DFT results

[HSE06+D3(BJ)] C24H12B2N4S4 (P-1), at 0.5 GPa: calculated minimum direct energy gap = 1.279 eV
[DFT (PBEsol)] orthorhombic Ag₂TiSSe₂ (Cmc2₁): calculated minimum direct energy gap = 0.316 eV
[vdW-DF-cx] hexagonal MgCdZnSe₃ (P6₃mc), at 6 GPa: calculated minimum direct energy gap = 1.206 eV
[hybrid DFT (HSE06)] orthorhombic Mg₃HgSe₄ (Pmm2): calculated minimum direct energy gap = 2.283 eV
[HSE06+D3] triclinic AgGaP₂SeS₅ (P1): calculated minimum direct energy gap = 2.383 eV
[evGW@r2SCAN] In4Al2P3Sb2As (R3): calculated minimum direct energy gap = 0.507 eV
[MS0] C2H3AuClN (P21/m), at 0.5 GPa: calculated minimum direct energy gap = 3.689 eV
[SCAN] monoclinic Sr₆AsP₂At₃ (C2/m), +2% uniaxial strain along [100]: calculated minimum direct energy gap = 1.993 eV
[DFT (PBEsol)] rhombohedral NaLi₂Rh₃S₆ (R3̄), +1.6% uniaxial strain along [0001], other dimensions held: calculated minimum direct energy gap = 0.961 eV
[GW (G0W0 from PBE)] triclinic C₄H₅N₃O₅ (P1̄): calculated minimum direct energy gap = 5.031 eV
[hybrid DFT (HSE06)] reidite (zirconium silicate): calculated minimum direct energy gap = 6.154 eV, hole conductivity effective mass (directional harmonic mean) = 1.499 mₑ
[GLLB-SC] okayamalite (Ca₂B₂SiO₇), -1% uniaxial strain along [100]: calculated minimum direct energy gap = 9.986 eV